First-principles data

When SrBaSe₄Te₂ (P2₁) (2/2 SL) is calculated with MACE-MPA-0 (machine-learned potential), the compression modulus is 29 GPa.
When the hafnium titanium germanide HfTiGe (#127) (1 + 1 superlattice) is calculated with MS2 (remark: doubtful: the average over energy may be far from the value at the Fermi level itself, and can even change the other way), the D(E) averaged from about 0.4 eV below to about 0.4 eV above E$_{F}$ is 0.524 states/eV per atom.
We ran HSE06 on the La-Ag-Pb compound La$_{2}$AgPb (#225) and found that its V/N is 30.3 Å^3/atom.
We ran HSE06 on Cu$_{2}$C$_{2}$N$_{2}$SeS (#156) (1 + 1 superlattice) and found that its density is 3.135 g/cm3, its mean nearest-neighbour distance is 1.496 Å, its unit cell dimension a is 4.001 Å, its lattice parameter c is 11.08 Å, its mean shortest distance from S to any other atom is 1.657 Å and its mean shortest distance from Se to any other atom is 1.818 Å.